Calculated properties

With r2SCAN+rVV10, we obtain for KNaNbNdO5 (P4/nmm, #129) a ρ_calc of 4.71 g/cm^3 and an energy above the convex hull of competing phases of -17 meV atom⁻¹. With r2SCAN+rVV10, we obtain for N6YZr4 (Cmcm, #63) a ρ_calc of 6.40 g/cm^3, an energy above the convex hull of competing phases of -21 meV atom⁻¹, an E_coh of 7.18 eV atom⁻¹ and an electronic density of states at the Fermi level N(EF) of 0.11 per eV per atom.